{"formula": "amorphous Ga2O3", "case": "O atom (bonded to 3 Ga at 1.84 to 1.87 Å), defect-free, quenched sample 4", "xc": "HSE06 on r²SCAN geometries", "remark": "such values missed their lab check; a learned potential made the glass", "quadrupole coupling C_Q of ¹⁷O [MHz]": 6.01}
{"formula": "amorphous InGaZnO4 with a low mass density of 5.53 g cm⁻³", "case": "O atom (bonded to 1 Ga and 2 Zn at 1.83 to 2.10 Å), defect-free, melt-quenched sample 8", "xc": "r2SCAN", "remark": "such values missed their lab check; a learned potential made the glass; the sign means little, as η is near 1", "quadrupole coupling C_Q of ¹⁷O [MHz]": 5.11, "field-gradient asymmetry η": 0.90}
{"formula": "amorphous In-Ga-Zn-O (In:Ga:Zn = 1:3:2)", "case": "O atom (bonded to 2 Ga and 1 Zn; 2.73 Å from the defect) at an O vacancy holding two H (charge 0; as two H on metals; the missing O was bonded to 2 Ga and 1 Zn; nearest metals Ga at 1.7 Å, Zn at 2.0 Å, Ga at 2.0 Å, Ga at 3.1 Å and In at 3.4 Å)", "xc": "HSE06 on r²SCAN geometries", "remark": "such values missed their lab check; a learned potential made the glass", "quadrupole coupling C_Q of ¹⁷O [MHz]": 4.90}
{"formula": "amorphous In-Ga-Zn-O (In:Ga:Zn = 2:1:2)", "case": "O atom (bonded to 2 In and 2 Zn at 2.02 to 2.14 Å), defect-free, melt-quenched sample 3", "xc": "HSE06 on r²SCAN geometries", "remark": "such values missed their lab check; a learned potential made the glass", "quadrupole coupling C_Q of ¹⁷O [MHz]": -1.55}
{"formula": "In-Ga-O in the amorphous phase (In:Ga at. ratio 1:1)", "case": "O atom (bonded to 4 In; 3.67 Å from the defect) at interstitial H (charge +1; as a hydroxyl; nearest metals In at 2.7 Å, In at 2.7 Å, In at 2.9 Å, Ga at 2.9 Å and In at 3.0 Å)", "xc": "r2SCAN", "remark": "such values missed their lab check; a learned potential made the glass", "quadrupole coupling C_Q of ¹⁷O [MHz]": -1.84, "field-gradient asymmetry η": 0.75}
{"formula": "In-Ga-O in the amorphous phase (In:Ga at. ratio 1:2)", "case": "O atom (bonded to 1 In and 2 Ga at 1.81 to 2.17 Å), defect-free, melt-quenched sample 2", "xc": "r2SCAN", "remark": "such values missed their lab check; a learned potential made the glass", "quadrupole coupling C_Q of ¹⁷O [MHz]": 5.73, "field-gradient asymmetry η": 0.70}
{"formula": "amorphous In-Ga oxide (In:Ga = 3:1)", "case": "O atom (bonded to 4 In; 3.86 Å from the defect) at interstitial H (charge -1; as a hydroxyl; nearest metals In at 2.6 Å, In at 2.6 Å, In at 2.6 Å, In at 2.8 Å and In at 3.1 Å)", "xc": "HSE06 on r²SCAN geometries", "remark": "such values missed their lab check; a learned potential made the glass; it may ionize in a larger cell; metals trap two of the electrons, and in HSE06 such forms are almost never as stable as charge +1; includes a lasting rearrangement of the glass", "quadrupole coupling C_Q of ¹⁷O [MHz]": 1.64}
{"formula": "amorphous In-Ga-Zn-O (In:Ga:Zn = 5:1:3)", "case": "O atom (bonded to 2 In, 1 Ga and 1 Zn at 1.84 to 2.21 Å), defect-free, melt-quenched sample 1", "xc": "HSE06 on r²SCAN geometries", "remark": "such values missed their lab check; a learned potential made the glass", "quadrupole coupling C_Q of ¹⁷O [MHz]": -2.53}
{"formula": "amorphous In-Ga-Zn-O (In:Ga:Zn = 3:1:1)", "case": "O atom (bonded to 4 In; 3.07 Å from the defect) at interstitial H (charge +1; as a hydroxyl; nearest metals In at 2.5 Å, Zn at 2.6 Å, In at 2.8 Å, In at 2.8 Å and Zn at 2.8 Å)", "xc": "LAK on r²SCAN geometries", "remark": "such values missed their lab check; a learned potential made the glass; includes a lasting rearrangement of the glass", "quadrupole coupling C_Q of ¹⁷O [MHz]": 3.24}
{"formula": "Ga-Zn-O in the amorphous phase (Ga:Zn at. ratio 2:1)", "case": "O atom (bonded to 2 Ga and 2 Zn; 3.95 Å from the defect) at interstitial H (charge -1; as a hydroxyl; nearest metals Ga at 2.4 Å, Ga at 2.4 Å, Ga at 2.5 Å, Ga at 2.5 Å and Ga at 2.6 Å)", "xc": "LAK on r²SCAN geometries", "remark": "such values missed their lab check; a learned potential made the glass; metals trap two of the electrons, and in HSE06 such forms are almost never as stable as charge +1", "quadrupole coupling C_Q of ¹⁷O [MHz]": 1.60}
{"formula": "amorphous In-Ga-Zn-O (In:Ga:Zn = 2:1:1)", "case": "O atom (bonded to 4 In at 2.09 to 2.29 Å), defect-free, melt-quenched sample 6", "xc": "HSE06 on r²SCAN geometries", "remark": "such values missed their lab check; a learned potential made the glass", "quadrupole coupling C_Q of ¹⁷O [MHz]": -2.02}
{"formula": "amorphous In-Ga-Zn-O (In:Ga:Zn = 1:2:1)", "case": "O atom (bonded to 2 Ga and 1 Zn; 2.72 Å from the defect) at an O vacancy holding one H (charge +1; as H on metal; the missing O was bonded to 1 In, 1 Ga and 1 Zn; nearest metals Ga at 1.8 Å, In at 2.1 Å, Zn at 2.5 Å, Ga at 2.8 Å and Zn at 3.4 Å)", "xc": "LAK on r²SCAN geometries", "remark": "such values missed their lab check; a learned potential made the glass; the sign means little, as η is near 1", "quadrupole coupling C_Q of ¹⁷O [MHz]": -2.71}
{"formula": "amorphous In-Ga-Zn-O (In:Ga:Zn = 4:1:1)", "case": "O atom (neighbours Ga at 1.88 Å (which has 5 O), In at 2.03 Å (5 O), In at 2.15 Å (6 O); 2.77 Å from the defect) at interstitial H (charge -1; as H on metal; nearest metals Zn at 1.8 Å, In at 1.8 Å, In at 2.8 Å, Ga at 2.9 Å and In at 3.0 Å)", "xc": "LAK on r²SCAN geometries", "remark": "such values missed their lab check; a learned potential made the glass; usually not the lowest form at this charge", "quadrupole coupling C_Q of ¹⁷O [MHz]": 5.23, "field-gradient asymmetry η": 0.39}
{"formula": "In-Ga-O in the amorphous phase (In:Ga at. ratio 2:1)", "case": "O atom (bonded to 3 In at 2.05 to 2.14 Å), defect-free, melt-quenched sample 2", "xc": "r2SCAN", "remark": "such values missed their lab check; a learned potential made the glass", "quadrupole coupling C_Q of ¹⁷O [MHz]": 2.32, "field-gradient asymmetry η": 0.70}
{"formula": "amorphous In-Ga-Zn oxide (In:Ga:Zn = 1:3:6)", "case": "O atom (bonded to 2 Ga and 1 Zn; 3.38 Å from the defect) at an O vacancy holding two H (charge 0; as two H on metals; the missing O was bonded to 1 In, 1 Ga and 2 Zn; nearest metals Ga at 1.8 Å, Zn at 1.8 Å, Zn at 2.5 Å, In at 2.9 Å and Zn at 3.5 Å)", "xc": "r2SCAN", "remark": "such values missed their lab check; a learned potential made the glass; includes a lasting rearrangement of the glass", "quadrupole coupling C_Q of ¹⁷O [MHz]": 4.97, "field-gradient asymmetry η": 0.84}
{"formula": "amorphous In-Zn oxide (In:Zn = 2:1)", "case": "O atom (bonded to 3 In; 3.70 Å from the defect) at an O vacancy holding one H (charge +1; as H on metal; the missing O was bonded to 4 In; nearest metals In at 2.1 Å, In at 2.2 Å, In at 2.6 Å, In at 3.0 Å and In at 3.5 Å)", "xc": "LAK on r²SCAN geometries", "remark": "such values missed their lab check; a learned potential made the glass", "quadrupole coupling C_Q of ¹⁷O [MHz]": 2.14}
{"formula": "amorphous Ga-Zn oxide (Ga:Zn = 1:5)", "case": "O atom (bonded to 4 Zn; 3.70 Å from the defect) (the higher in coupling of 2 such) at interstitial H (charge -1; as a hydroxyl; nearest metals Zn at 2.3 Å, Zn at 2.4 Å, Ga at 2.5 Å, Zn at 2.5 Å and Zn at 2.6 Å)", "xc": "LAK on r²SCAN geometries", "remark": "such values missed their lab check; a learned potential made the glass; it may ionize in a larger cell; metals trap two of the electrons, and in HSE06 such forms are almost never as stable as charge +1; includes a lasting rearrangement of the glass; the sign means little, as η is near 1", "quadrupole coupling C_Q of ¹⁷O [MHz]": -1.15}
{"formula": "amorphous In-Zn oxide (In:Zn = 1:5)", "case": "O atom (bonded to 1 In and 3 Zn; 4.00 Å from the defect) at an O vacancy (charge +2; the missing O was bonded to 2 In and 2 Zn; nearest metals In at 1.8 Å, Zn at 2.2 Å, Zn at 2.5 Å, In at 2.9 Å and Zn at 3.2 Å)", "xc": "r2SCAN", "remark": "such values missed their lab check; a learned potential made the glass", "quadrupole coupling C_Q of ¹⁷O [MHz]": 1.26, "field-gradient asymmetry η": 0.52}
{"formula": "amorphous In2O3", "case": "O atom (bonded to 4 In at 2.12 to 2.20 Å), defect-free, quenched sample 4", "xc": "HSE06 on r²SCAN geometries", "remark": "such values missed their lab check; a learned potential made the glass; the sign means little, as η is near 1", "quadrupole coupling C_Q of ¹⁷O [MHz]": -1.81}
{"formula": "amorphous In-Ga-Zn-O (In:Ga:Zn = 1:1:4)", "case": "O atom (bonded to 1 In, 1 Ga and 2 Zn; 3.25 Å from the defect) at an O vacancy (charge 0; the missing O was bonded to 4 Zn; nearest metals Zn at 1.5 Å, Zn at 1.8 Å, Zn at 1.9 Å, Zn at 2.8 Å and Zn at 3.3 Å)", "xc": "HSE06 on r²SCAN geometries", "remark": "such values missed their lab check; a learned potential made the glass", "quadrupole coupling C_Q of ¹⁷O [MHz]": -2.99}
{"formula": "amorphous In-Ga-Zn-O (In:Ga:Zn = 2:3:1)", "case": "O atom (bonded to 1 In, 1 Ga and 2 Zn; 3.14 Å from the defect) at interstitial H (charge -1; as H on metal; nearest metals Zn at 1.6 Å, Ga at 2.6 Å, Ga at 2.7 Å, Ga at 3.1 Å and Ga at 3.1 Å)", "xc": "r2SCAN", "remark": "such values missed their lab check; a learned potential made the glass; usually not the lowest form at this charge", "quadrupole coupling C_Q of ¹⁷O [MHz]": 2.71, "field-gradient asymmetry η": 0.73}
{"formula": "amorphous In-Ga-Zn-O (In:Ga:Zn = 3:1:2)", "case": "O atom (bonded to 2 In and 1 Zn; 3.60 Å from the defect) at an O vacancy (charge 0; the missing O was bonded to 1 In, 1 Ga and 2 Zn; nearest metals Ga at 1.8 Å, Zn at 1.9 Å, Zn at 2.4 Å, In at 2.5 Å and In at 3.4 Å)", "xc": "r2SCAN", "remark": "such values missed their lab check; a learned potential made the glass", "quadrupole coupling C_Q of ¹⁷O [MHz]": 5.48, "field-gradient asymmetry η": 0.43}
{"formula": "amorphous In-Zn oxide (In:Zn = 1:3)", "case": "O atom (bonded to 1 In and 3 Zn at 2.02 to 2.17 Å) (the lower in coupling of 2 such), defect-free, quenched sample 4", "xc": "HSE06 on r²SCAN geometries", "remark": "such values missed their lab check; a learned potential made the glass", "quadrupole coupling C_Q of ¹⁷O [MHz]": -0.59}
{"formula": "amorphous In-Ga-Zn-O (In:Ga:Zn = 2:2:1)", "case": "O atom (bonded to 3 Ga; 3.56 Å from the defect) at interstitial H (charge +1; as a hydroxyl; nearest metals Ga at 2.3 Å, Zn at 2.6 Å, Ga at 2.9 Å, In at 3.1 Å and Ga at 3.2 Å)", "xc": "HSE06 on r²SCAN geometries", "remark": "such values missed their lab check; a learned potential made the glass; includes a lasting rearrangement of the glass", "quadrupole coupling C_Q of ¹⁷O [MHz]": 6.04}